| Compound | Space group | Functional | E_f [eV atom⁻¹] |
|---|---|---|---|
| Ge3Sn | Cm | DFT-PBE | 0.04 |
| Pb2Pd2TaSc | R3m | PET-OMat-S (machine-learned potential) | -0.27 |